First-principles data

PBE+D3(BJ) run on Se3 Te1 Ti1 Zr1 (Pm, no. 6), sheet, 1 ML finished: cleaving energy = 0.50 J/m^2
DFT-LDA run on (100) C1 N4 Si2 surface (Aea2, no. 41), film 13.8 angstroms in thickness finished: calculated smallest direct gap = 3.612 eV